When Ni2RuGe (Fm-3m) is calculated with DFT (PBE) (remark: doubtful), the net moment is 0.1 μB/atom.